Calculated properties

Q: What does DFT-r2SCAN give for Ir segregant at the coincidence interface between Cu(111) and β-Si3N4(0001) (1 solute per 0.50 nm², 9:1 surface unit cell match, twist angle 0°, Si3N4 strain -0.3% and -0.3%) (remark: this method missed its lab check; an idealized interface, with no sites tried inside the Si3N4; the conductor would break within itself first; the fracture surfaces are metastable; includes a transfer of charge that parted faces wouldn't have)?
A: The solute-induced change in the work of separation per solute atom in the Rice-Wang model, solute on the Si3N4 side after fracture (negative = embrittling) is 1.51 eV and the W_sep(segregated) − W_sep(clean) per unit area, solute on the Si3N4 fracture surface is 0.49 J m-2.

Q: What does RPBE give for Ca impurity at the bcc Mo Σ7 (321)[-111] symmetric tilt GB (1 solute atom per 0.93 nm²) (remark: only its sign in r2SCAN was checked against measurements)?
A: The solute-induced change in the work of separation per solute atom in the Rice-Wang model, solute staying where cleavage leaves it (negative = embrittling) is -1.47 eV.

Q: What does RPBE give for H impurity at the Sigma 11 (332) symmetric tilt boundary about [1-10] in fcc Cu (1 solute atom per 1.20 nm²) (remark: only its sign in r2SCAN was checked against measurements)?
A: The Δ(2γ_int) per solute atom in the Rice-Wang model, solute at its most stable site on either fracture surface (negative = embrittling) is -0.56 eV.